crystal, system, functional, remark, switching barrier [meV per formula unit], "energy of the reversed state relative to the start, with the dopants left in place [meV per formula unit]", spontaneous polarization (half the charge switched along c) [μC/cm²]
polar orthorhombic (Pca21) Hf0.25Zr0.75O2 with Mg on 3.12% of the cation sites and compensating vacancies on 1.56% of the O sites, "stress-free, one quasi-random Zr24Hf7MgO63 cell, uniform polarization reversal with oxygen crossing the cation planes, through Pbcm", r2SCAN+rVV10, not checked against measurements, 132.6, 0.1, 65.9